Simulation summary

DFT (PBE) gives InAl2N3 in P3m1 (on the lattice of InGa2N3) a calculated lowest direct band-gap energy E_dir of 0.897 eV.

SevenNet-l3i5 (machine-learned potential) predicts that rhombohedral InAlO3 (indium aluminum oxide) in No. 167 has a Hill shear modulus of 60.86 GPa, an isotropic Young's modulus in the Voigt–Reuss–Hill (VRH) scheme of 163.2 GPa, a C11 of 289.9 GPa, a C12 of 224.2 GPa, a C13 of 69.58 GPa and a C33 of 270.7 GPa.

PBE+D3(BJ) gives tetragonal PtHgSb3 (platinum mercury antimonide) in No. 107 a calculated E_gap of 0.00 eV.

HSE06 hybrid DFT gives tetragonal K2SnBr6 a calculated lowest direct band-gap energy E_dir of 2.590 eV.

B3LYP gives B1 MgSe a calculated E_gap of 3.04 eV. Experiment gives MgSe (zincblende, F-43m) a band gap of 4.0 eV.

DFT (PBEsol) predicts that orthorhombic GaVO4 (gallium vanadium oxide) in No. 65 has an a-axis lattice constant of 6.287 Å, a length of lattice vector b of 6.583 Å, a unit cell dimension c of 2.852 Å, a crystal density of 5.196 g/cm3, a mean NN distance of 1.874 Å and a minimum first-shell distance around O of 1.854 Å.

DFT (PBE) predicts that tetragonal Ta2PbSiGe4 in No. 111 (-1% biaxial strain in the (001) plane) has a mean density of states in a window of roughly ±0.2 eV centred on E_F of 0.683 states/eV per atom, an E_strain of 0.743 meV atom⁻¹ and a direction-averaged in-plane stress σ_ip (positive for tension) of -0.423 GPa.

PBE+D3(BJ) gives monoclinic WMoSSe3 in No. 8 a minimum first-shell distance around Mo of 2.411 Å and a first-shell Mo bond distance (max.) of 2.538 Å.

optB88-vdW gives trigonal BAl3P2As2 in No. 156 a bulk modulus K of 82 GPa.

DFT (PBE) gives hexagonal Y2ScAlO6 (yttrium scandium aluminum oxide) in No. 187 (+1% biaxial strain in the (0001) plane) a calculated E_gap of 3.17 eV.

DFT (PBE) gives GaSc3N4 in Cmmm a Hill shear modulus of 125.0 GPa, an isotropic Young's modulus in the Voigt–Reuss–Hill (VRH) scheme of 309.0 GPa, an isotropic Poisson ratio (VRH) of 0.236, a longitudinal wave velocity of the polycrystalline aggregate of 8.619 km s⁻¹ and a S-wave velocity of the polycrystalline material of 5.067 km s⁻¹.

DFT (PBEsol) predicts that a sheet of CoBrCl (+0.5% biaxial strain in its plane) (remark: without LO-TO splitting) has a highest optical phonon frequency at Γ of 246 cm^-1.

WC gives cubic intermetallic Mo2Al in No. 225 a V/N of 17.2 Å³/atom.

DFT (PBE) gives monoclinic ordered Hf0.5Ti0.5O2 in No. 11 (-1.2% biaxial strain in the (010) plane) an a-axis lattice constant of 6.017 Å, a length of lattice vector b of 3.661 Å, a unit cell dimension c of 6.844 Å, a crystal density of 6.888 g/cm3, a mean NN distance of 1.905 Å and a minimum first-shell distance around Ti of 1.747 Å. Measurements on unstrained Hf0.5Ti0.5O2 (Pbcn) find a density of 7.21 g/cm³.

PET-OMat-S (machine-learned potential) predicts that rock-salt GeSe in No. 225 has a Hill shear modulus of 31.67 GPa, an isotropic Young's modulus in the Voigt–Reuss–Hill (VRH) scheme of 78.01 GPa, a C11 of 136.6 GPa, a C12 of 4.38 GPa, a C44 of 18.39 GPa and an isotropic Poisson ratio (VRH) of 0.232.

DFT (PBEsol) gives monoclinic SnHfSiO6 in No. 3 (+3% uniaxial strain along [010]) an effective mass of electrons of 0.83 m_0.